First-principles data

When a short-circuited LaNiO3(001)/wurtzite GaN(0001)/LaNiO3(001) capacitor with LaO-terminated electrodes (8 cation planes thick, cubic perovskite LaNiO3 strained to fit the film, single domain, at the interface that the polarization points away from) is calculated with r2SCAN+rVV10 (remark: not checked against measurements; an electrode reconstructed; an interface reacted), the areal density of N-N bonds is 2.3 per nm², the shortest length of N-N bonds is 1.49 Å and the mean length of N-N bonds is 1.49 Å.